Calculated properties

Cl-passivated Ge(001)-(2×1), neutral Sb atom on Ge's site, surface supercell of 1.28 nm² by r²SCAN+rVV10 (remark: this method missed its lab check) → segregation energy from layer 9 to layer 6, negative if favorable -0.07 eV, segregation energy from the ninth atomic layer to the top atomic layer, with that site's Cl gone to the gas as ½ Cl2 (negative if favourable) 0.09 eV